{"formula": "cubic Y2O3", "sg": "Ia-3", "case": "Cl on O's site, in its lowest form at each charge", "xc": "HSE06 hybrid DFT", "remark": "not checked against measurements", "relaxation volume (charge -1, Fermi level at the valence band top) [Å³]": 16.8, "relaxation volume (charge -1, Fermi level at the conduction band bottom) [Å³]": 12.2}
{"formula": "tetragonal strontium titanate", "case": "Va_Ti, charge -4, atom: Sr with 12 O at 2.57 to 2.98 Å, 3.2 Å from the defect", "xc": "PBEsol ΔSCF on r²SCAN geometries", "remark": "such values missed their lab check, which had only other elements", "core-level Sr 3d binding-energy shift (relative to the perfect crystal) [eV]": 0.07}
{"formula": "a-InZnO (In:Zn = 1:1)", "case": "O atom (bonded to 4 In; 2.72 Å from the defect) at an O vacancy (charge +2; the missing O was bonded to 4 In; nearest metals In at 2.3 Å, In at 2.3 Å, In at 2.3 Å, In at 2.5 Å and In at 3.3 Å)", "xc": "r2SCAN meta-GGA", "remark": "such values missed their lab check; a learned potential made the glass; the structure isn't a minimum in HSE06; includes a lasting rearrangement of the glass", "quadrupole coupling C_Q of ¹⁷O [MHz]": 3.21, "field-gradient asymmetry η": 0.64}
{"formula": "wurtzite AlN with In on 25% of the cation sites, with the dopants filling whole columns along c", "case": "stress-free, Al36In12N48 cell, uniform polarization reversal through the layered hexagonal structure", "xc": "r²SCAN+rVV10", "volume per cation site (at the transition state) [Å³]": 22.00, "c/a ratio (at the transition state)": 1.307, "calculated band gap (at the transition state) [eV]": 2.14}
{"formula": "copper", "sg": "Fm-3m, #225", "case": "Co_Cu at the (111) intrinsic stacking fault", "xc": "r2SCAN meta-GGA", "remark": "not checked against measurements", "segregation energy (on the site nearest the fault plane, negative if bound) [eV]": 0.105, "segregation energy (on the lowest site near the fault, negative if bound) [eV]": -0.002}
{"formula": "beta-Si3N4", "sg": "P63/m", "case": "interstitial Ti, charge 0, spin 1, about Ci symmetry, nucleus: Ti with 6 N at 2.44 to 2.46 Å and 6 Si at 2.71 to 2.81 Å, part of the defect and with the most spin", "xc": "HSE06 hybrid DFT", "remark": "transition-metal guests' couplings missed their lab check; this charge is never the stable one; much of the isotropic part may be the PAW potential's error; the orbital term is left out, and may be large", "isotropic ⁴⁷Ti hyperfine coupling a [MHz]": -12.1}
{"formula": "the gas-phase reaction Ta(NEt)(NH2)3 → Ta(NEt)(NH2)2 + NH2", "xc": "a collision-limit estimate on r²SCAN-D4//PBE0-D3(BJ)", "remark": "not checked against measurements", "log10 of an upper bound on the high-pressure rate constant in s⁻¹ (200 °C)": -27.0, "log10 of an upper bound on the high-pressure rate constant in s⁻¹ (300 °C)": -19.2, "log10 of an upper bound on the high-pressure rate constant in s⁻¹ (400 °C)": -13.8}
{"formula": "amorphous phase of In-Ga-Zn-O with 1:4:1 cation stoichiometry", "case": "O atom (bonded to 1 Ga and 3 Zn at 1.86 to 2.19 Å), pristine structure from quench run 2", "xc": "r²SCAN with semicore states", "remark": "such values missed their lab check; a learned potential made the glass", "quadrupole coupling C_Q of ¹⁷O [MHz]": 3.66}